Computed values

Within DFT-PBEsol, an O dopant on a F site in FeKF₃ (Pm-3m) (doped with 4.17% oxygen) is found to have a N(E) within ~0.4 eV of E_F of 0.590 states/eV per atom, an electron spin polarization in an energy window around E_F of -99.03 % and a M_tot per cell of 33 Bohr magnetons.

Within r²SCAN+SOC, a neutral Au interstitial in Mg3Y3PdAuCu (P3) (27-atom cell) is found to have a N(E) within ~0.4 eV of E_F of 0.661 states/eV per atom.

Ti4Mn3Rh (Pmmm) was studied in r²SCAN+rVV10 (remark: doubtful), where its N(E) within ~0.4 eV of E_F equals 0.668 states/eV per atom, its electron spin polarization in an energy window around E_F equals -64.74 % and its maximum atom-resolved spin moment equals 1.465 Bohr magnetons.

N substituting for C (next to 1 Si and 3 W) in NbWSi2C4 (P3m1) (1 in 16) was studied in TM, where its N(E) within ~0.4 eV of E_F equals 0.337 states/eV per atom.

Within HSE12s, a neutral Ti vacancy (site 6 of 7) in Ti7VC2N6 (P1) (32-atom cell) is found to have a N(E) within ~0.4 eV of E_F of 0.287 states/eV per atom.

A Zn dopant on a Cu site in Cu₂Pt₃ (P-3m1) (substitution level 1/14) was studied in DFT-HSE06, where its N(E) within ~0.4 eV of E_F equals 0.455 states/eV per atom.

Ag (Fm-3m) was studied in DFT-HSE06, where its N(E) within ~0.4 eV of E_F equals 0.269 states/eV per atom.

Within DFT-r2SCAN, AuIr₂La₃Mg₃ (P31m) is found to have a N(E) within ~0.4 eV of E_F of 0.632 states/eV per atom.